Compound & Case & Theory & Remark & Result \\
\hline
amorphous SiO2 with 4.1 OH per nm² & reaction O-[C2H6ClSi]* + HfCl4 → O-HfCl3* + [C2H6ClSi]Cl at a full inhibitor layer of dichlorodimethylsilane (bound by SiMe2Cl2 + H* → SiC2H6Cl* + HCl; 2.8 per nm²), less one molecule per cell,, 1.45 nm² cell & r2SCAN+rVV10 & not checked against measurements; one patch of a glass that a learned potential made; the slab has a lower form & ΔETS (vs. separated reactants) 1.27 eV; activation energy from the adsorbed state 2.18 eV; reaction energy from the separated reactants to the adsorbed products 0.03 eV; reaction energy from the separated reactants to the separated products -0.14 eV \\
bare Ru(0001) slab & reaction Ru(chd)(CO)3 → C9H7O3Ru* + H* (by C-H scission; Ru(chd)(CO)3 = tricarbonyl(1,3-cyclohexadiene)ruthenium) at a full inhibitor layer of ethanol (bound by EtOH → C2H5O* + ½ H2; 5.7 per nm²), less one molecule per cell,, A = 1.57 nm² per cell & r2SCAN+rVV10 & not checked against measurements; an unconfirmed saddle; the inhibitors move aside, over an unknown barrier & ΔETS (vs. separated reactants) -0.07 eV; activation energy from the adsorbed state 0.61 eV; shift of the transition-state energy by the inhibitor, inhibited less uninhibited surface, each at its best site 2.92 eV \\
amorphous HfO₂ with 6.7×10¹⁴ OH/cm² & reaction O-H* + HfCp2Me2 → O-Hf(C5H5)Me2* + CpH (HfCp2Me2 = bis(cyclopentadienyl)dimethylhafnium) at a full inhibitor layer of acetic acid (bound by AcOH + OH* → C2H3O2* + H2O; 6.7 per nm²), less one molecule per cell,, A = 1.19 nm² per cell & optB88-vdW//r2SCAN+rVV10 & not checked against measurements; a surface atom is drawn up, over an unknown barrier; from a constrained structure, not a true saddle; one patch of a glass that a learned potential made & ΔETS (vs. separated reactants) 1.50 eV; activation energy from the adsorbed state 2.42 eV; shift of the transition-state energy by the inhibitor, inhibited less uninhibited surface, each at its best site 1.59 eV \\
amorphous Al₂O₃ with 7.2×10¹⁴ OH/cm² & reaction [C3H4F3S]* + MoO2Cl2 → Cl* + [C3H4F3S]MoO2Cl at a full inhibitor layer of CF3C2H4SH (bound by CF3C2H4SH + OH* → C3H4SF3* + H2O; 2.7 per nm²), less one molecule per cell,, A = 1.11 nm² per cell & rev-vdW-DF2//r2SCAN+rVV10 & not checked against measurements; an unconfirmed saddle; one patch of a glass that a learned potential made; other bonds change too; the slab has a lower form & ΔETS (vs. separated reactants) -0.90 eV; activation energy from the adsorbed state 0.26 eV \\